Simulation summary

Crystal  Space group  Case  Theory  Minimum optical phonon frequency ω_min at the Γ point (imaginary modes negative) [cm⁻¹]
CdSbO2F  P21/m  -0.5% biaxial strain in the (100) plane  rVV10  -31.84
ordered HgS0.25Se0.25Te0.5  R3m  on the lattice of Cd4SSeTe2  PBEsol  15.18
Hf2Ti2CN2  Imm2  -  MACE-MPA-0 (machine-learned potential)  118.5
Na2Te5  C2/m  -  PBEsol  17.08
NiAs-type AlAs  P63/mmc  +1.2% biaxial strain in the (0001) plane  LDA  162.2
LaV2CoIr  Cmcm  -  PBEsol  101.8
chalcopyrite silver aluminum telluride  -  -0.8% uniaxial strain along [110]  PBEsol  31.66
Sc2Ru3Sn  P-3m1  -  PBEsol  125.4
Cd4SnSe5  I4/mmm  -  PBEsol  32.56
Ba5AsP7  Cm  -  r²SCAN  28.36
Co2PtPdSi2  P4mm  +1.5% uniaxial strain along [110]  PBEsol  94.20
B1 niobium carbide  -  +2.25% uniaxial strain along [111], other dimensions held  BEEF-vdW  487.3